Compound; Space group; System; Theory; Result
HgMgSe2; No. 122; +1% uniaxial strain parallel to [001]; DFT (LDA); softest optical mode frequency at q = 0 (negative if unstable) 17.33 cm^-1
BaGa3Pd; No. 107; -; DFT (r2SCAN); formation energy from the elements -0.6 eV/atom
BePbGe2P4; I-4; -; hybrid DFT (HSE06); softest optical mode frequency at q = 0 (negative if unstable) 54.36 cm^-1
Mo2ScSi2; No. 127; -; DFT (r2SCAN); density of electronic states g(E) within roughly 0.2 eV on either side of the Fermi level 0.679 states/eV per atom
BeHg2MgTe4; I-4; -; hybrid DFT (HSE06); atomic volume 31 Å³ per atom
CsRbNa2Se2; P4mm; -; hybrid DFT (HSE06); computed band gap 2.9 eV
Be2Cd2S3Se; No. 156; -; DFT (PBEsol); computed band gap 1.0 eV
Heusler-type Mn3Si; -; -; hybrid DFT (HSE06); magnetization M 0.8 μB per atom